Calculated properties

| formula | case | functional | remark | result |
|---|---|---|---|---|
| thermal ALD of Ti5Si3 on Si/Ti-terminated Ti5Si3(0001) from TiI4, then SiH2Cl2 | doses: 10 Pa for 2 s then 100 Pa for 10 s, with 5 s purges | a mean-field microkinetic model on optB88-vdW//rev-vdW-DF2 (worse than guessing on published processes) | this model missed its lab check; some by-products' volatility is assumed; etching; that may be false, as this functional puts deposition too far uphill | net growth per cycle (GPC) of Si at 200 °C -0.14 atoms/nm²; net growth per cycle (GPC) of Ti at 200 °C -0.24 atoms/nm² |
| thermal ALD TiSi₂ from Ti(C₆H₆)₂ + SiH₄ + H₂ (in that order) on Si/Ti-terminated C54-TiSi₂(131), a < b < c convention | doses: 10 Pa for 2 s then 100 Pa for 10 s then 100 Pa for 10 s, with 5 s purges | a mean-field microkinetic model on rev-vdW-DF2 (worse than guessing on published processes) | this model missed its lab check; the model has no sink for the precursor's carbon, so any that stays limits growth; saturation is unsure, as dense layers rebuild the surface; self-limited growth, with solid SiC favoured | net growth per cycle (GPC) of Si at 300 °C 0.72 atoms/nm²; net growth per cycle (GPC) of Ti at 300 °C 0.36 atoms/nm² |